NiAl(110)/w-ZnO(0001)/NiAl(110) heterostructure under short-circuit boundary conditions, 8 cation planes thick, CsCl-type NiAl strained to fit the film, abrupt single-domain model, at the interface that the polarization points away from by r2SCAN+rVV10 (remark: not checked against measurements) -> Zn(film)–Al(electrode) contacts per unit interface area 2.2 per nm², shortest distance from a film zinc atom to an electrode aluminum atom 2.79 Å, mean separation of film Zn and electrode Al atoms in contact across the interface 2.79 Å